Computed values

We ran DFT (PBEsol) on the neutral V_O defect (next to 1 In and 2 Ta) in TaInO4 (space group Cmmm, #65) (24 atoms per supercell) and found that its mean outward NN displacement Δr around the defect is -0.203 Å and its maximum atomic displacement in the host lattice is 0.911 Å.
We ran SCAN+rVV10 on the Bi_Sn defect (site 3 of 3) in Sn6Fe6Sc (space group P6/mmm, #191) (1 of 18 replaced) and found that its mean density of states in a window of roughly ±0.4 eV centred on EF is 0.486 states/eV per atom, its degree of spin polarisation around EF is -21.03 %, its total spin magnetic moment of the cell is 41.79 μ_B and its largest atomic spin magnetic moment is 2.535 μ_B.
When an In3PtBa(100) slab (space group P4/nmm, #129) (slab thickness = 7.2 Å) is calculated with r2SCAN meta-GGA, the average nearest-neighbour interatomic distance is 2.917 Å, the vertical distance between the film's topmost and bottommost nuclei is 5.420 Å and the smallest interatomic separation is 2.647 Å.
When the Ru_Ni defect in In3Ni2 (space group P-3m1, #164) (1 of 12 replaced) is calculated with r2SCAN meta-GGA (remark: doubtful), the energy of substitution is 0.4 eV.
We ran vdW-DF on Ga2PdRu (space group Fm-3m, #225) and found that its mean density of states in a window of roughly ±0.4 eV centred on EF is 0.448 states/eV per atom.
We ran r2SCAN meta-GGA on Ga substituting for Sb in Ti3Sb (space group Pm-3n) (25% Ga) and found that its mean density of states in a window of roughly ±0.4 eV centred on EF is 1.378 states/eV per atom.
When a neutral In vacancy (4-fold site) in In3Au3PdSn2 (space group P3m1) (36-atom cell) is calculated with r2SCAN meta-GGA, the mean density of states in a window of roughly ±0.4 eV centred on EF is 0.358 states/eV per atom.
We ran HSE06 hybrid DFT on the Br_Te defect (site 2 of 4) in ZnCd4STe4 (space group Cm, #8) (1 of 12 replaced) and found that its calculated widest band gap in the vicinity of the Fermi level is 0.818 eV and its calculated electronic gap between occupied and empty levels is 0.000 eV.
We ran PET-OMat-S (machine-learned potential) on the neutral V_Ag defect (5-fold site) in Sn4AlAg3Sr2 (space group P-4m2, #115) (relative to the pure elements, supercell of 30 atoms) and found that its energy of formation is 0.5 eV.
When In2TaTi3 (space group P4/mmm, #123) is calculated with PET-OMat-S (machine-learned potential), the V/N is 19 Å^3/atom.
When the Sr_Ba defect in NiPdBaO4 (space group Imma, #74) (1 of 4 replaced) is calculated with r2SCAN meta-GGA, the total spin magnetic moment of the cell is 8 μ_B and the largest atomic spin magnetic moment is 1.641 μ_B.
When Zn7Pt4Ca3 (space group P-1, #2) is calculated with vdW-DF2, the mean density of states in a window of roughly ±0.4 eV centred on EF is 0.380 states/eV per atom.
We ran r2SCAN meta-GGA on a Cd3LiRbO4(010) slab (space group Cm, #8) (slab thickness = 5.5 Å) and found that its ionization energy is 4.7 eV.
We ran r2SCAN meta-GGA on the (110) surface of Y3Co2Zn (space group P4/mmm) (9.4 Å film) (remark: doubtful) and found that its workfunction is 3.4 eV.
When a MgCaSi2P4(100) slab (space group I-4, #82) (slab thickness = 6.3 Å) is calculated with optB88-vdW (remark: doubtful: it includes the strain energy of another functional's geometry), the specific surface energy is 1.0 J/m2.
We ran SCAN+rVV10 on the (100) surface of CdHg4Se4Te (space group I-4m2) (4.4 Å film) and found that its ionization energy is 5.3 eV.